DFT results

| formula | system | theory | result |
|---|---|---|---|
| α-quartz GeO2 | hydrogen–vacancy defect pair (H_i–V_Ge), q = -3, point group C1 | HSE06 at r2SCAN's lattice | defect bond length d_H-O from a single-k-point calculation in the 72-site supercell 1.045 Å; H···O distance from the defect's H to the nearest acceptor it faces (72-site supercell, single k-point) 1.475 Å |
| rutile SnO2 | hydrogen–gallium defect pair (H_i–Ga_Sn), q = 0, point group Cs | r2SCAN | length of the defect's H-O bond 0.983 Å; H···O distance from the defect H atom to the nearest acceptor it points toward 2.142 Å; total magnetic moment (spin contribution) 0 μB |